CoCuAl (I4mm) by revPBE → computed band gap 0.00 eV
Al8 Ga8 Ir7 V6 (I4mm, No. 107) by GGA-PBE → magnetic moment 0.28 μB per atom
Li3OBr (Pm-3m), on the lattice of Li3OCl by GGA-PBEsol → mean distance to the nearest neighbour 2.079 Å, mean distance from the Br site to its 12 nearest neighbours 2.716 Å
Al2 Ir1 (P4/mmm, No. 123) by r²SCAN → density of states within about 0.2 eV of the Fermi level 0.265 states/eV per atom